First-principles data

| crystal | space group | system | method | remark | result | measured |
|---|---|---|---|---|---|---|
| TaSi5Ge6 | P-4m2, #115 | - | PBE | - | density of states within about 0.4 eV of the Fermi level 0.323 states/eV per atom | - |
| (100) intermetallic CaBeTiPb2 surface | P4/nmm, #129 | film 9.0 angstroms in thickness | PBE | - | surface energy 0.61 J/m2 | - |
| sodium bismuth telluride (NaBiTe2) | R-3m, #166 | (11-20)-oriented surface, film 4.5 angstroms in thickness | PBE | - | surface energy 0.19 J/m2 | - |
| Pb2CO3Br2 | P4/mbm, #127 | Te atom occupying a Br lattice site (13-fold site), 1-in-8 replacement | SCAN | doubtful: it includes the strain energy of another functional's geometry | substitution energy 2.84 eV | - |
| intermetallic TaWCo3Cu | R3m, #160 | neutral Co-on-Ta antisite defect, periodic cell with 24 atoms | LDA | doubtful | net spin moment of the cell 2.925 μB | - |
| Ga4Al2N3P3 | P3m1, #156 | neutral P-on-Ga antisite defect (site 2 of 4), 36 atoms per supercell, pure elements as reference | PET-OMat-S+D3(BJ) (machine-learned potential) | - | formation energy 0.80 eV | - |
| CdCl2-type CdBr2 | R-3m | sheet, 3 layers | HSE06 | - | theoretical band gap 4.18 eV | bulk CdBr2 (R-3m): band gap 4.5 eV |
| Mg3Sb2 | P-3m1 | neutral Sb vacancy, under -1.5% of biaxial strain in the (0001) plane, 45-atom cell | LDA | - | theoretical widest gap near the Fermi level 0.296 eV; theoretical gap between filled and empty levels 0.000 eV | undoped Mg3Sb2 (P-3m1): band gap 0.82 eV (0 K) |
| In2SeS | P3m1 | sheet, 1 layer | PET-MAD-S 1.6+D3(BJ) (machine-learned potential) | - | cleavage energy 0.30 J/m2 | - |
| lead tungsten sulfide (PbWS4) | I41/a, #88 | (001)-oriented surface, film 3.9 angstroms in thickness | r2SCAN | - | ionization energy 6.16 eV | - |
| ZrSiTe | P4/nmm | neutral Zr vacancy, 24-atom cell | PBEsol | - | mean outward shift of the defect site's first shell of neighbours -0.071 Å; largest shift of a host atom 0.133 Å | - |
| BaSi2 | P6/mmm | (11-20) surface, 8.2 Å film | LDA | - | theoretical band gap 0.00 eV | bulk BaSi2 (phase not stated): band gap 1.3 eV (indirect, approximate) |